Computed values

Formula, Symmetry, Theory, Remark, Result
Cu5ZnO8, "I-4m2, #119", Boltzmann equation in the hybrid HSE06, without scattering by spins, ratio of maximum to minimum directional lattice thermal conductivity at 300 K from the Boltzmann transport equation with HSE06 1.31; LTC in the most thermally resistive direction at 300 K from the phonon Boltzmann equation at the HSE06 level 9.01 W m-1 K-1; average lattice thermal conductivity at 300 K (HSE06) 10.9 W m-1 K-1
LaBiO2Te (010), "Cmcm, #63", r2SCAN+rVV10, -, surface energy 0.78 J/m^2